* rhombohedral Sc5CuSe6S2 (R3m, #160): r2SCAN meta-GGA harmonic mean of the directional hole effective masses 0.920 m₀
* ZrAs2O6F2 (P-3m1): HSE06+D3 a-axis lattice constant 5.683 angstrom, unit-cell parameter c 6.093 angstrom, crystal density 3.655 g cm⁻³, average nearest-neighbour interatomic distance 1.700 angstrom, shortest As nearest-neighbour distance 1.653 angstrom, maximum distance from As to its first-shell neighbors 1.705 angstrom
* hexagonal ordered Li3As0.5P0.5 (P-6m2, #187): BEEF-vdW G_VRH 34.61 GPa, modulus of elasticity (Hill average) 80.84 GPa, elastic modulus C11 103.0 GPa, elastic modulus C12 21.28 GPa, elastic modulus C13 4.03 GPa
* trigonal Ti3SeTe5 (P3m1, #156), +3% shear strain between [1-100] and [11-20]: r2SCAN+D3(BJ) average nearest-neighbour interatomic distance 2.701 angstrom, shortest Se nearest-neighbour distance 2.540 angstrom, maximum distance from Se to its first-shell neighbors 2.563 angstrom